Calculations on a neutral Se vacancy (site 3 of 3) in a sheet of Hf2Pt2S3Se5 (36-atom cell) with HSE06 (remark: doubtful) yield an electron affinity of 5.4 eV.